{"compound": "W3Mo3RuIr", "space_group": "R3", "system": "Pt substituting for Ir, 1 in 4", "method": "HSE", "remark": "doubtful: it includes the strain energy of another functional's geometry", "substitution energy [eV]": 0.2}
{"compound": "tetragonal CdHg₂ZnS₄", "space_group": "I-42m", "method": "Stillinger-Weber (force field)", "volume [Å³/atom]": 24}